Calculated properties

According to PBEsol+SOC, W6Fe7 μ phase(10-11) surface (d_slab = 4.0 Å) has a surface energy γ of 3.70 J m⁻².
At the HSE06 hybrid DFT level, B3N2P in I-4m2, #119 shows a computed lowest direct bandgap of 2.594 eV.
According to PET-OMat-S (machine-learned potential), Ta4W2Mo3 in P-3m1, #164 has a VRH shear modulus G of 78.84 GPa, a Hill-averaged Young's modulus of 212.7 GPa, an elastic stiffness c11 of 333.3 GPa, an elastic stiffness c12 of 180.3 GPa, an elastic stiffness c13 of 187.4 GPa and an elastic stiffness c33 of 330.1 GPa.
According to HSE06 hybrid DFT, MgHgZnS3(0 1 0) surface in Imm2, #44 (d_slab = 6.0 Å) has an electron affinity (EA) of 3.61 eV.
According to r2SCAN meta-GGA, Ti8PdSi2Sb4 in C2, #5 has a lattice parameter along the a axis of 11.45 angstrom, a b lattice parameter of 10.31 angstrom and a lattice parameter c of 4.993 angstrom.
According to B3LYP, a neutral vacancy on the lanthanum sublattice (12-fold site) in La3Si2N3O4 in I-4m2, #119 (60-atom supercell) (remark: doubtful: the moment doesn't fit the electron count, so bands are partly filled on this k-mesh) has a computed largest spacing between adjacent energy levels near the Fermi level of 1.669 eV, a computed HOMO-LUMO energy gap ΔE_HL of 0.000 eV, a net spin magnetization integrated over the cell of 2 μB and a max. atomic spin moment m_s of 0.326 μB.
According to DFT (PBEsol), BaIrPdO6 in P312, #149 has a lattice parameter along the a axis of 5.231 angstrom, a lattice parameter c of 5.656 angstrom, a mass density of 6.590 g/cm3, a mean nearest-neighbour (NN) spacing of 2.017 angstrom and a min. internuclear distance of 1.932 angstrom.
At the r2SCAN+rVV10 level, Sn4SO2Se3Te2 in Pm, #6 shows an average distance d_avg from S to the 3 nearest atoms of 2.562 angstrom and an average distance d_avg from O to the 3 nearest atoms of 2.193 angstrom.
According to HSE06 hybrid DFT, neutral antisite titanium on the silicon sublattice (3-fold site) in ScCoTiSi2 in C2/m, #12 (30-site supercell, all Δμ = 0 relative to the elemental phases) (remark: doubtful: it includes the strain energy of another functional's geometry) has an E_form of 2.61 eV.
According to optB88-vdW, a neutral vacancy on the niobium sublattice (site 3 of 3) in Nb2TiC3 in C2/m, #12 (36-site supercell, all Δμ = 0 relative to the elemental phases) (remark: doubtful: it includes the strain energy of another functional's geometry) has an E_form of 5.36 eV.
According to DFT (PBEsol), Hf2Zr2N3 in C2/m, #12 has an average volume per atom of 13.3 Å³ per atom.
According to HSE06 hybrid DFT, neutral antisite cadmium on the zinc sublattice (site 1 of 3) in Cd2Zn3S3Se2 in Cm, #8 (30-site supercell, all Δμ = 0 relative to the elemental phases) has an E_form of 0.18 eV.